rock-salt MgO, substitutional palladium on the magnesium site, charge 0, spin 1, about Oh symmetry, nucleus: O with 5 Mg at 2.04 to 2.11 Å and 1 Pd at 2.20 Å, 2.2 Å from the atom with the most spin, mean of 6 alike
functional: DD-PBE0 on HSE06 geometries
isotropic hyperfine parameter a for ¹⁷O: -31.5 MHz
¹⁷O anisotropic hfi parameter (A∥ − a)/2: -9.00 MHz
eQV_zz/h at the ¹⁷O nucleus: -2.20 MHz
spin-up minus spin-down electron count in the atom's Voronoi cell: 0.095 electrons

theta-Al2O3 (space group #12), defect pair of substitutional fluorine on the oxygen site and a hydrogen interstitial, charge +1, spin 1/2, on the O site with 3 Al at a mean 1.83 Å, about C1 symmetry, nucleus: O with 1 H at 1.44 Å and 3 Al at 1.79 to 1.94 Å, 1.44 Å from the atom with the most spin
functional: PBEsol on HSE06 geometries
remark: this charge is never the stable one
isotropic hyperfine parameter a for ¹⁷O: -144 MHz
¹⁷O anisotropic hfi parameter (A∥ − a)/2: -33.9 MHz
eQV_zz/h at the ¹⁷O nucleus: 1.06 MHz
spin-up minus spin-down electron count in the atom's Voronoi cell: 0.212 electrons

orthorhombic HfO2 (space group #29), defect pair of substitutional aluminum on the hafnium site and substitutional nitrogen on the oxygen site, charge +3, spin 1/2, on the O site with 3 Hf at a mean 2.10 Å, about C1 symmetry, nucleus: O with 1 Al at 1.89 Å and 3 Hf at 2.15 to 2.26 Å, 2.59 Å from the atom with the most spin
functional: PBEsol on HSE06 geometries
remark: the electron may be partly the host's own
isotropic hyperfine parameter a for ¹⁷O: -0.09 MHz
¹⁷O anisotropic hfi parameter (A∥ − a)/2: -2.23 MHz
eQV_zz/h at the ¹⁷O nucleus: -1.88 MHz
spin-up minus spin-down electron count in the atom's Voronoi cell: 0.013 electrons

monoclinic ZrO2 (space group P21/c), Mn on Zr's site, charge +1, spin 2, about C1 symmetry, nucleus: O with 1 Mn at 2.05 Å and 3 Zr at 2.16 to 2.48 Å, 2.05 Å from the atom with the most spin
functional: HSE06
isotropic hyperfine parameter a for ¹⁷O: 0.26 MHz
¹⁷O anisotropic hfi parameter (A∥ − a)/2: 1.90 MHz
eQV_zz/h at the ¹⁷O nucleus: -3.49 MHz
ηQ: 0.27
spin-up minus spin-down electron count in the atom's Voronoi cell: -0.009 electrons
s-orbital spin population in the atom's PAW sphere: -0.001 electrons

ordered Hf0.5Zr0.5O2 (space group #7), defect pair of substitutional titanium on the hafnium site and a hydrogen interstitial, polar orthorhombic phase, Hf and Zr in alternate (001) planes, charge -2, spin 1/2, about C1 symmetry, nucleus: O with 1 Ti at 2.05 Å, 2 Zr at 2.06 to 2.09 Å and 1 H at 2.32 Å, 2.05 Å from the atom with the most spin
functional: HSE06
isotropic hyperfine parameter a for ¹⁷O: 3.45 MHz
¹⁷O anisotropic hfi parameter (A∥ − a)/2: -0.93 MHz
eQV_zz/h at the ¹⁷O nucleus: 1.35 MHz
ηQ: 0.55
spin-up minus spin-down electron count in the atom's Voronoi cell: -0.003 electrons
s-orbital spin population in the atom's PAW sphere: -0.001 electrons

wurtzite ZnO (space group #186), defect pair of substitutional silver on the zinc site and an oxygen vacancy, charge +2, spin 1/2, about Cs symmetry, nucleus: O with 3 Zn at 1.98 to 2.01 Å and 1 Ag at 2.13 Å, 2.13 Å from the atom with the most spin
functional: PBEsol on HSE06 geometries
isotropic hyperfine parameter a for ¹⁷O: -39.5 MHz
¹⁷O anisotropic hfi parameter (A∥ − a)/2: -31.7 MHz
eQV_zz/h at the ¹⁷O nucleus: -3.54 MHz
spin-up minus spin-down electron count in the atom's Voronoi cell: 0.201 electrons

α-quartz SiO2, substitutional tellurium on the oxygen site, charge +1, spin 1/2, about C1 symmetry, nucleus: O with 2 Si at 1.62 to 1.63 Å, 3.13 Å from the atom with the most spin
functional: r2SCAN on HSE06 geometries
remark: in a test radical the isotropic part was over 25% off the all-electron value
isotropic hyperfine parameter a for ¹⁷O: -5.70 MHz
¹⁷O anisotropic hfi parameter (A∥ − a)/2: -3.32 MHz

cubic Y2O3, substitutional silicon on the yttrium site, charge 0, spin 1/2, on the Y site with 6 O at a mean 2.28 Å, about C1 symmetry, nucleus: O with 4 Y at 2.23 to 2.30 Å, 4.26 Å from the atom with the most spin, mean of 2 alike
functional: r2SCAN on HSE06 geometries
remark: this charge is never the stable one; in a test radical the isotropic part was over 25% off the all-electron value
isotropic hyperfine parameter a for ¹⁷O: -19.3 MHz
¹⁷O anisotropic hfi parameter (A∥ − a)/2: -3.64 MHz

rutile TiO2 (space group #136), substitutional platinum on the titanium site, charge +2, spin 1, about C1 symmetry, nucleus: O with 1 Pt at 1.91 Å and 2 Ti at 2.14 to 2.16 Å, with the most spin, mean of 2 alike
functional: HSE06
isotropic hyperfine parameter a for ¹⁷O: -23.8 MHz
¹⁷O anisotropic hfi parameter (A∥ − a)/2: -48.1 MHz
eQV_zz/h at the ¹⁷O nucleus: 8.32 MHz
ηQ: 0.55
spin-up minus spin-down electron count in the atom's Voronoi cell: 0.614 electrons
s-orbital spin population in the atom's PAW sphere: 0.010 electrons

rutile GeO2, substitutional silver on the germanium site, charge -1, spin 1, about D2h symmetry, nucleus: O with 2 Ge at 1.82 Å and 1 Ag at 2.04 Å, 2.04 Å from the atom with the most spin, mean of 2 alike
functional: DD-PBE0 on HSE06 geometries
isotropic hyperfine parameter a for ¹⁷O: -57.9 MHz
¹⁷O anisotropic hfi parameter (A∥ − a)/2: -11.7 MHz
eQV_zz/h at the ¹⁷O nucleus: 8.21 MHz
spin-up minus spin-down electron count in the atom's Voronoi cell: 0.133 electrons

tetragonal HfSiO4 (space group #141), defect pair of substitutional phosphorus on the silicon site and substitutional yttrium on the hafnium site, charge +1, spin 1/2, about Cs symmetry, nucleus: O with 1 Si at 1.69 Å, 1 Hf at 2.25 Å and 1 Y at 2.48 Å, with the most spin
functional: HSE06
isotropic hyperfine parameter a for ¹⁷O: -44.8 MHz
¹⁷O anisotropic hfi parameter (A∥ − a)/2: -109 MHz
eQV_zz/h at the ¹⁷O nucleus: -11.9 MHz
ηQ: 0.62
spin-up minus spin-down electron count in the atom's Voronoi cell: 0.715 electrons
s-orbital spin population in the atom's PAW sphere: 0.011 electrons

A-La2O3, defect pair of substitutional nitrogen on the oxygen site and substitutional nitrogen on the oxygen site, charge +3, spin 1/2, on the O site with 4 La at a mean 2.39 Å and the O site with 4 La at a mean 2.39 Å, about Ci symmetry, nucleus: O with 4 La at 2.37 to 2.45 Å, 2.86 Å from the atom with the most spin, mean of 2 alike
functional: HSE06
isotropic hyperfine parameter a for ¹⁷O: -3.01 MHz
¹⁷O anisotropic hfi parameter (A∥ − a)/2: -1.83 MHz
eQV_zz/h at the ¹⁷O nucleus: -0.52 MHz
ηQ: 0.68
spin-up minus spin-down electron count in the atom's Voronoi cell: 0.012 electrons
site-projected net spin of p character (PAW sphere): 0.008 electrons